crystal & space group & system & theory & PAW-sphere p spin population of the atom [electrons] \\
\hline
α-quartz SiO2 & P3221 & Pt on Si's site, charge 0, spin 1, about C2 symmetry, nucleus: O with 1 Si at 1.62 Å and 1 Pt at 1.87 Å, 1.87 Å from the atom with the most spin, mean of 2 alike & HSE06 & 0.186 \\